Simulation summary

crystal; system; method; Se 4p weight in the hole orbital created by vertical ionization [%]; N 2p weight in the hole orbital created by vertical ionization [%]; O 2p weight in the hole orbital created by vertical ionization [%]; root-mean-square radius of the orbital emptied on vertical ionisation [Å]
gaseous SeH(NCO); name: hydrido(isocyanato)selenium; ωB97M-V//ωB97X-D3(BJ); 71; 15; 9; 1.8